Relaxed structures from a DFT study of these cases, among others:
- the reaction HCl(g) → HCl(surface, split or whole) on initially bare Si0.5Ge0.5(100), with buckled dimers (p(2×2)), after adsorbing 0.8 HCl per nm²
- the removal of one surface atom as SiCl(g) on initially bare Si0.5Ge0.5(100), with buckled dimers (p(2×2)), after adsorbing 0.8 HCl per nm²
- the removal of one surface atom as GeH(g) on initially bare Si0.5Ge0.5(100), with buckled dimers (p(2×2)), after adsorbing 0.8 HCl per nm²
- the removal of one surface atom as Si(g) on bare Si0.5Ge0.5(100), with buckled dimers (p(2×2))
- the removal of one surface atom as Ge(g) on bare Si0.5Ge0.5(100), with buckled dimers (p(2×2))
- the reaction HCl(g) → HCl(surface, split or whole) on initially bare Si0.5Ge0.5(100), with buckled dimers (p(2×2)), after adsorbing 1.6 HCl per nm²
- the removal of one surface atom as SiCl(g) on initially bare Si0.5Ge0.5(100), with buckled dimers (p(2×2)), after adsorbing 1.6 HCl per nm²
- the removal of one surface atom as GeH(g) on initially bare Si0.5Ge0.5(100), with buckled dimers (p(2×2)), after adsorbing 1.6 HCl per nm²

They can include metastable forms and reference structures, such as a clean host or a free molecule. Learned potentials proposed many of the starting structures, and made any amorphous part.

The surface at one coverage (ClGe28H17Si28), relaxed in r2SCAN+rVV10 with the first 32 atoms held:
74
Lattice="11.0667 0 0 0 11.0667 0 0 0 29" pbc="T T F"
H 3.598 0.842 2.015
H 9.121 0.841 2.005
H 4.704 1.916 2.021
H 10.257 1.954 2.036
H 0.807 3.582 2.037
H 6.372 3.599 2.016
H 1.93 4.685 2.029
H 7.483 4.721 2.046
H 9.133 6.326 2.044
H 3.584 6.371 2
H 4.724 7.489 2.036
H 10.237 7.505 2.044
H 0.831 9.102 2.049
H 6.342 9.119 2.042
H 1.928 10.234 2.016
H 7.467 10.225 2.018
Ge 2.767 0 2.959
Ge 8.3 0 2.959
Si 0 2.767 2.959
Ge 5.533 2.767 2.959
Ge 2.767 5.533 2.959
Si 8.3 5.533 2.959
Si 0 8.3 2.959
Si 5.533 8.3 2.959
Si 1.383 1.383 4.343
Ge 6.917 1.383 4.343
Si 4.15 4.15 4.343
Ge 9.683 4.15 4.343
Si 1.383 6.917 4.343
Si 6.917 6.917 4.343
Ge 4.15 9.683 4.343
Ge 9.683 9.683 4.343
Si 2.708 2.825 5.676
Si 0.048 5.516 5.701
Ge 5.544 5.519 5.723
Ge 2.767 8.262 5.743
Si 8.245 8.317 5.683
Si 5.535 11.063 5.721
Ge 0.008 0.038 5.761
Ge 8.348 2.724 5.787
Ge 4.091 1.405 6.993
Ge 9.649 6.909 6.965
Si 1.354 4.138 7.15
Si 6.954 4.147 7.061
Si 1.413 9.693 7.052
Si 9.736 1.386 7.235
Ge 4.173 6.894 7.226
Ge 6.891 9.676 7.17
Ge 5.543 2.775 8.4
Si 8.311 5.52 8.353
Ge 0.013 8.297 8.354
Si 2.766 11.052 8.383
Si 0.033 2.763 8.597
Ge 2.724 5.497 8.635
Si 5.527 8.307 8.635
Ge 8.335 11.062 8.632
Si 6.987 6.842 9.827
Si 1.513 1.369 9.876
Ge 9.587 4.182 9.886
Si 9.743 9.587 9.911
Si 4.031 9.694 9.88
Ge 6.946 1.495 10.019
Ge 4.091 3.999 10.038
Ge 1.363 7.059 9.966
Si 0.748 10.376 10.629
Si 4.828 0.664 10.657
Si 6.226 4.787 10.673
Si 10.586 6.011 11.077
Ge 8.831 7.717 11.123
Ge 3.147 2.218 11.543
Ge 7.913 3.246 11.546
Ge 2.384 8.788 11.494
H 8.406 8.103 12.546
Cl 11.052 5.474 13.031

The surface at one coverage (ClGe28H17Si28), relaxed in r2SCAN+rVV10 with the first 32 atoms held:
74
Lattice="11.0667 0 0 0 11.0667 0 0 0 29" pbc="T T F"
H 3.598 0.842 2.015
H 9.121 0.841 2.005
H 4.704 1.916 2.021
H 10.257 1.954 2.036
H 0.807 3.582 2.037
H 6.372 3.599 2.016
H 1.93 4.685 2.029
H 7.483 4.721 2.046
H 9.133 6.326 2.044
H 3.584 6.371 2
H 4.724 7.489 2.036
H 10.237 7.505 2.044
H 0.831 9.102 2.049
H 6.342 9.119 2.042
H 1.928 10.234 2.016
H 7.467 10.225 2.018
Ge 2.767 0 2.959
Ge 8.3 0 2.959
Si 0 2.767 2.959
Ge 5.533 2.767 2.959
Ge 2.767 5.533 2.959
Si 8.3 5.533 2.959
Si 0 8.3 2.959
Si 5.533 8.3 2.959
Si 1.383 1.383 4.343
Ge 6.917 1.383 4.343
Si 4.15 4.15 4.343
Ge 9.683 4.15 4.343
Si 1.383 6.917 4.343
Si 6.917 6.917 4.343
Ge 4.15 9.683 4.343
Ge 9.683 9.683 4.343
Si 2.712 2.822 5.674
Si 0.042 5.519 5.7
Ge 5.547 5.517 5.729
Ge 2.767 8.262 5.739
Si 8.248 8.317 5.69
Si 5.541 11.061 5.718
Ge -0.001 0.042 5.763
Ge 8.35 2.719 5.791
Ge 4.101 1.405 6.988
Ge 9.652 6.906 6.98
Si 1.41 9.69 7.039
Si 1.347 4.137 7.137
Si 6.961 4.143 7.068
Ge 4.18 6.909 7.226
Ge 6.899 9.69 7.174
Si 9.727 1.385 7.255
Si 2.737 0.014 8.351
Ge 5.537 2.781 8.411
Si 8.283 5.547 8.378
Ge 11.027 8.348 8.356
Si 0.047 2.766 8.599
Ge 2.734 5.483 8.61
Si 5.551 8.304 8.637
Ge 8.342 11.046 8.667
Si 4.088 9.778 9.817
Si 1.499 1.334 9.857
Ge 9.587 4.164 9.909
Si 7.038 6.909 9.881
Ge 1.339 7.009 9.94
Ge 6.959 1.512 10.038
Ge 4.088 4.013 10.046
Si 9.704 9.523 9.954
Si 4.819 0.752 10.683
Si 6.201 4.87 10.671
Si 10.292 6.284 10.697
Si 0.439 10.627 11.013
Ge 2.237 8.957 11.126
Ge 3.091 2.248 11.536
Ge 8.658 7.892 11.492
Ge 7.872 3.294 11.563
H 2.634 8.598 12.564
Cl 11.015 0.133 12.955

The surface at one coverage (Cl2Ge28H18Si28), relaxed in r2SCAN+rVV10 with the first 32 atoms held:
76
Lattice="11.0667 0 0 0 11.0667 0 0 0 29" pbc="T T F"
H 3.598 0.842 2.015
H 9.121 0.841 2.005
H 4.704 1.916 2.021
H 10.257 1.954 2.036
H 0.807 3.582 2.037
H 6.372 3.599 2.016
H 1.93 4.685 2.029
H 7.483 4.721 2.046
H 9.133 6.326 2.044
H 3.584 6.371 2
H 4.724 7.489 2.036
H 10.237 7.505 2.044
H 0.831 9.102 2.049
H 6.342 9.119 2.042
H 1.928 10.234 2.016
H 7.467 10.225 2.018
Ge 2.767 0 2.959
Ge 8.3 0 2.959
Si 0 2.767 2.959
Ge 5.533 2.767 2.959
Ge 2.767 5.533 2.959
Si 8.3 5.533 2.959
Si 0 8.3 2.959
Si 5.533 8.3 2.959
Si 1.383 1.383 4.343
Ge 6.917 1.383 4.343
Si 4.15 4.15 4.343
Ge 9.683 4.15 4.343
Si 1.383 6.917 4.343
Si 6.917 6.917 4.343
Ge 4.15 9.683 4.343
Ge 9.683 9.683 4.343
Si 2.715 2.807 5.672
Si 0.06 5.508 5.698
Ge 5.543 5.523 5.719
Ge 2.752 8.274 5.742
Si 8.265 8.31 5.69
Si 5.542 11.056 5.72
Ge 11.053 0.055 5.759
Ge 8.338 2.733 5.794
Ge 4.125 1.415 6.999
Ge 9.677 6.892 6.981
Si 1.408 9.726 7.042
Si 1.348 4.109 7.134
Si 6.944 4.162 7.069
Ge 4.162 6.903 7.209
Ge 6.913 9.682 7.162
Si 9.714 1.395 7.254
Si 2.728 0.035 8.367
Ge 5.565 2.782 8.419
Si 8.31 5.528 8.364
Ge 11.043 8.379 8.361
Si 0.035 2.76 8.611
Ge 2.769 5.431 8.592
Si 5.548 8.292 8.599
Ge 8.297 0.02 8.663
Si 6.973 6.833 9.827
Si 4.169 9.823 9.787
Si 1.512 1.364 9.884
Ge 9.555 4.155 9.892
Ge 1.274 6.878 9.885
Si 9.72 9.614 9.922
Ge 6.845 1.484 10.02
Ge 4.068 3.944 10.066
Si 6.197 4.773 10.659
Ge 2.164 8.956 10.694
Si 0.44 10.666 11.03
Si 4.916 0.551 11.127
Si 10.474 6.01 11.1
Ge 8.773 7.763 11.132
Ge 7.864 3.225 11.523
Ge 3.09 2.217 11.596
H 0.264 10.884 12.495
H 8.368 8.108 12.568
Cl 5.534 10.779 12.946
Cl 11.047 5.535 13.035

The surface at one coverage (Cl4Ge28H20Si28), relaxed in r2SCAN+rVV10 with the first 32 atoms held:
80
Lattice="11.0667 0 0 0 11.0667 0 0 0 29" pbc="T T F"
H 3.598 0.842 2.015
H 9.121 0.841 2.005
H 4.704 1.916 2.021
H 10.257 1.954 2.036
H 0.807 3.582 2.037
H 6.372 3.599 2.016
H 1.93 4.685 2.029
H 7.483 4.721 2.046
H 9.133 6.326 2.044
H 3.584 6.371 2
H 4.724 7.489 2.036
H 10.237 7.505 2.044
H 0.831 9.102 2.049
H 6.342 9.119 2.042
H 1.928 10.234 2.016
H 7.467 10.225 2.018
Ge 2.767 0 2.959
Ge 8.3 0 2.959
Si 0 2.767 2.959
Ge 5.533 2.767 2.959
Ge 2.767 5.533 2.959
Si 8.3 5.533 2.959
Si 0 8.3 2.959
Si 5.533 8.3 2.959
Si 1.383 1.383 4.343
Ge 6.917 1.383 4.343
Si 4.15 4.15 4.343
Ge 9.683 4.15 4.343
Si 1.383 6.917 4.343
Si 6.917 6.917 4.343
Ge 4.15 9.683 4.343
Ge 9.683 9.683 4.343
Si 2.724 2.808 5.676
Si 0.049 5.514 5.702
Ge 5.536 5.532 5.72
Ge 2.755 8.277 5.742
Si 8.257 8.304 5.689
Si 5.548 11.049 5.714
Ge -0.001 0.044 5.76
Ge 8.334 2.739 5.787
Ge 4.117 1.385 6.986
Ge 9.663 6.901 6.986
Si 1.365 4.13 7.134
Si 6.935 4.162 7.061
Si 1.397 9.7 7.057
Si 9.717 1.396 7.229
Ge 4.165 6.917 7.221
Ge 6.904 9.669 7.169
Ge 5.537 2.775 8.368
Si 8.281 5.543 8.361
Ge 11.053 8.323 8.366
Si 2.769 11.056 8.359
Si 0.036 2.765 8.579
Ge 2.73 5.491 8.613
Si 5.538 8.306 8.64
Ge 8.34 11.06 8.635
Si 1.462 1.297 9.822
Si 6.993 6.849 9.845
Si 4.077 9.764 9.839
Ge 6.84 1.442 9.937
Ge 4.214 4.071 9.949
Ge 9.629 4.228 9.855
Ge 1.3 6.991 9.93
Si 9.768 9.603 9.912
Si 4.994 0.458 11.094
Si 6.064 5.075 11.097
Si 10.524 6.054 11.117
Ge 8.793 7.787 11.141
Ge 2.268 8.877 11.143
Si 0.507 10.591 11.052
Ge 3.253 2.179 11.163
Ge 7.779 3.322 11.179
H 2.843 2.508 12.602
H 8.171 2.996 12.625
H 8.385 8.142 12.573
H 2.648 8.55 12.59
Cl 11.052 0.13 12.969
Cl 11.019 5.482 13.047
Cl 5.561 5.683 13.016
Cl 5.51 10.919 13.01

The surface at one coverage (Cl6Ge28H22Si28), relaxed in r2SCAN+rVV10 with the first 32 atoms held:
84
Lattice="11.0667 0 0 0 11.0667 0 0 0 29" pbc="T T F"
H 3.598 0.842 2.015
H 9.121 0.841 2.005
H 4.704 1.916 2.021
H 10.257 1.954 2.036
H 0.807 3.582 2.037
H 6.372 3.599 2.016
H 1.93 4.685 2.029
H 7.483 4.721 2.046
H 9.133 6.326 2.044
H 3.584 6.371 2
H 4.724 7.489 2.036
H 10.237 7.505 2.044
H 0.831 9.102 2.049
H 6.342 9.119 2.042
H 1.928 10.234 2.016
H 7.467 10.225 2.018
Ge 2.767 0 2.959
Ge 8.3 0 2.959
Si 0 2.767 2.959
Ge 5.533 2.767 2.959
Ge 2.767 5.533 2.959
Si 8.3 5.533 2.959
Si 0 8.3 2.959
Si 5.533 8.3 2.959
Si 1.383 1.383 4.343
Ge 6.917 1.383 4.343
Si 4.15 4.15 4.343
Ge 9.683 4.15 4.343
Si 1.383 6.917 4.343
Si 6.917 6.917 4.343
Ge 4.15 9.683 4.343
Ge 9.683 9.683 4.343
Si 2.726 2.787 5.677
Si 0.044 5.523 5.704
Ge 5.533 5.535 5.72
Ge 2.755 8.276 5.743
Si 8.282 8.293 5.689
Si 5.537 11.053 5.715
Ge 11.062 0.052 5.761
Ge 8.328 2.746 5.789
Ge 4.099 1.363 7.025
Ge 9.693 6.916 7.033
Si 1.355 4.114 7.102
Si 6.932 4.17 7.067
Si 1.399 9.71 7.053
Ge 6.924 9.675 7.125
Si 9.713 1.406 7.231
Ge 4.159 6.915 7.222
Ge 5.521 2.785 8.371
Si 8.287 5.544 8.379
Ge 0.03 8.366 8.416
Si 2.74 11.02 8.418
Ge 8.318 0.006 8.618
Si 0.026 2.786 8.58
Ge 2.708 5.449 8.572
Si 5.584 8.317 8.584
Si 1.447 1.332 9.836
Si 6.979 6.853 9.831
Si 4.194 9.779 9.812
Ge 6.836 1.472 9.936
Ge 4.191 4.077 9.945
Ge 9.58 4.199 9.895
Ge 1.27 6.894 9.887
Si 9.732 9.616 9.909
H 2.171 7.667 10.842
H 3.417 8.944 10.759
Si 5.022 0.483 11.095
Si 6.005 5.123 11.099
Ge 8.739 7.82 11.149
Ge 3.258 2.181 11.177
Ge 7.694 3.366 11.194
Ge 10.489 6.046 11.191
Si 0.095 10.993 11.151
Cl 9.974 1.07 12.395
Cl 1.319 9.915 12.421
H 5.656 5.55 12.485
H 2.852 2.483 12.622
H 8.31 8.202 12.569
H 8.02 3.075 12.66
Cl 5.537 10.932 13.008
Cl 2.298 5.517 13.299
Si 0.251 5.685 13.385
Cl 10.594 3.998 14.275
Cl 10.871 7.273 14.589

The surface at one coverage (Cl8Ge28H24Si28), relaxed in r2SCAN+rVV10 with the first 32 atoms held:
88
Lattice="11.0667 0 0 0 11.0667 0 0 0 29" pbc="T T F"
H 3.598 0.842 2.015
H 9.121 0.841 2.005
H 4.704 1.916 2.021
H 10.257 1.954 2.036
H 0.807 3.582 2.037
H 6.372 3.599 2.016
H 1.93 4.685 2.029
H 7.483 4.721 2.046
H 9.133 6.326 2.044
H 3.584 6.371 2
H 4.724 7.489 2.036
H 10.237 7.505 2.044
H 0.831 9.102 2.049
H 6.342 9.119 2.042
H 1.928 10.234 2.016
H 7.467 10.225 2.018
Ge 2.767 0 2.959
Ge 8.3 0 2.959
Si 0 2.767 2.959
Ge 5.533 2.767 2.959
Ge 2.767 5.533 2.959
Si 8.3 5.533 2.959
Si 0 8.3 2.959
Si 5.533 8.3 2.959
Si 1.383 1.383 4.343
Ge 6.917 1.383 4.343
Si 4.15 4.15 4.343
Ge 9.683 4.15 4.343
Si 1.383 6.917 4.343
Si 6.917 6.917 4.343
Ge 4.15 9.683 4.343
Ge 9.683 9.683 4.343
Si 2.725 2.796 5.671
Si 0.046 5.527 5.697
Ge 5.539 5.523 5.712
Si 8.28 8.297 5.696
Si 5.533 11.047 5.721
Ge 11.049 0.054 5.764
Ge 8.335 2.735 5.783
Ge 2.751 8.293 5.752
Ge 4.099 1.378 7.013
Ge 9.707 6.923 7.029
Si 1.349 4.119 7.098
Si 6.944 4.154 7.055
Si 1.389 9.733 7.07
Ge 6.91 9.664 7.146
Ge 4.163 6.901 7.195
Si 9.696 1.395 7.252
Si 8.332 5.505 8.346
Si 2.668 0.073 8.412
Ge 5.544 2.759 8.359
Ge 0.043 8.362 8.434
Ge 2.713 5.463 8.547
Si 0.009 2.804 8.575
Si 5.649 8.193 8.566
Ge 8.288 11.059 8.653
H 3.507 10.289 9.293
H 4.861 8.989 9.541
Si 7.053 6.787 9.799
Si 1.415 1.413 9.879
Ge 4.23 4.105 9.873
Ge 9.606 4.208 9.882
Ge 1.36 6.945 9.908
Si 9.743 9.624 9.928
Ge 6.768 1.427 9.978
H 2.333 7.793 10.736
Si 6.036 5.103 11.07
Ge 8.801 7.772 11.127
Ge 3.231 2.315 11.205
Ge 7.71 3.345 11.172
Ge 10.57 6.033 11.176
H 4.53 10.379 11.247
Si 0.098 11.019 11.171
Si 5.022 0.693 11.463
Cl 9.957 1.07 12.418
H 5.652 5.554 12.432
Cl 1.379 9.944 12.389
H 8.043 3.083 12.643
H 10.841 5.643 12.629
H 5.529 0.807 12.852
Cl 2.614 5.368 13.089
Si 2.919 3.348 13.328
Si 8.058 8.01 13.36
Cl 6.147 8.748 13.419
Cl 8.034 6.155 14.233
Cl 4.661 3.18 14.394
Cl 1.396 2.612 14.463
Cl 9.26 9.209 14.488
